Calculated properties

crystal & symmetry & case & theory & result \\
\hline
Cu2ZnI4 & I-42m & (101) face, thickness t = 21.3 Å & DFT (PBEsol) & γ_surf 0.14 J/m² \\
C15 TaV2 & Fd-3m & - & WC & electronic density of states near the Fermi level (within about 0.4 eV) 1.363 states/eV per atom \\